ωB97M-V/SMD//B3LYP-D4 predicts that the aqueous cleavage of the Si-H bond of Si(OSiH3)(SiH3)2-H (a cluster model of silicon's native oxide) by OH⁻ with N(CH3)4⁺ (3 further explicit waters, etchant at 1 mol/L, its parts already together, associative path) (remark: this method missed its lab check; no saddle was found, so a constrained structure stands in for it) has an electronic energy of the second transition state relative to the separated reactants (Si-H breaks) of -30.3 kJ/mol.
ωB97M-V/SMD//B3LYP-D4 gives the aqueous scission of the germanium–silicon bond in GeH₂(SiH₃)-SiH₃ (a molecular model for SiGe) by HF in the presence of H₃O⁺ (3 additional explicit waters, 1 M preassociated etchant, dissociative mechanism) (remark: this method missed its lab check; no saddle was found, so a constrained structure stands in for it) an electronic energy of the second transition state relative to the separated reactants (Ge-F forms and 2 H transfers) of 88.5 kJ/mol.
ωB97M-V/SMD//B3LYP-D4 predicts that the aqueous cleavage of the Si-O bond of Si(CH₂NH₂)(OH)₂-OSiH₃ (a cluster model of a low-k film or a silane's monolayer) by HF (microsolvated by 3 extra waters, 1 mol/L etchant, associative route) (remark: this method missed its lab check) has an electronic energy of the second transition state relative to the separated reactants (Si-O breaks) of -61.3 kJ/mol and an electronic energy of the product complex relative to the separated reactants of -74.0 kJ/mol.
ωB97M-V/SMD//B3LYP-D4 predicts that aqueous peracetic acid with HF oxidizing the Ge-Ge bond of the germanium model cluster GeH(GeH₃)(OH)-GeH₃ (stepwise oxidation by 1 molar preassociated etchant with 3 added explicit waters) (remark: this method missed its lab check; probably too high, as this functional overestimates saddles with a long O-O bond) has an electronic energy of the second transition state relative to the separated reactants (2 Ge-O bonds form, Ge-Ge breaks and O-O breaks) of 59.1 kJ/mol.
ωB97M-V/SMD//B3LYP-D4 predicts that Si-Br bond cleavage in Si(SiH₃)₃-Br (cluster model of halogen-etched Si) by aqueous HF₂⁻ (microsolvated by 6 extra waters, 1 mol/L etchant, associative route) (remark: this method missed its lab check; no saddle was found, so a constrained structure stands in for it) has an electronic energy of the second transition state relative to the separated reactants (Si-Br breaks) of -69.8 kJ/mol.
ωB97M-V/SMD//B3LYP-D4 predicts that the rupture of the Si–Br bond in SiH₃-Br on reaction with F⁻ in aqueous medium (microsolvated by 3 extra waters, 1 mol/L etchant, associative route) (remark: this method missed its lab check; no saddle was found, so a constrained structure stands in for it) has an electronic energy of the second transition state relative to the separated reactants (Si-Br breaks) of -95.8 kJ/mol.
ωB97M-V/SMD//B3LYP-D4 gives Ge–Ge bond rupture on HF₂⁻ attack in aqueous medium (germanium represented by the cluster Ge(GeH₃)(OH)₂–GeH₃) (without additional explicit water molecules, etchant 1 mol L⁻¹, associative route) (remark: this method missed its lab check; the vibrations don't confirm a saddle; with so few waters the separated reactants lie too high, so the etchant seems too reactive) an electronic energy of the second transition state relative to the separated reactants (Ge-Ge breaks) of 58.5 kJ/mol.